First-principles data

compound, case, method, remark, intensity-weighted mean harmonic frequency [cm⁻¹]
α-cristobalite SiO2(101) with 4.9 single silanols per nm², "band of the O-H stretch of weakly hydrogen-bonded OH bonded to Si (the lower in wavenumber of 2 such; 2 modes per cell) at the reacting site before the step O-H* + SiMe2(NMe2)2 → O-SiMe2(NMe2)* + HNMe2, 1.6 nm² cell", rev-vdW-DF2, such values missed their lab check in r2SCAN+rVV10, 3539